Computed values

[r2SCAN shifted to the HSE06 gap] LiH3F4 in R-3c: n(E ⊥ c) at 589 nm = 1.37, refractive index along the c axis at 589 nm = 1.30